Computed values

[rev-vdW-DF2] (CH3)2NNH2 adsorbed on Rh(111) precovered with 2.5 Me-amd per nm², 1.57 nm² cell, Me-amd: N,N'-dimethylacetamidinate: shortest N-Rh distance (adsorbate N, surface Rh) = 2.13 Å, intra-adsorbate C–N bond length = 1.47 Å, nitrogen–nitrogen bond length in the adsorbate = 1.47 Å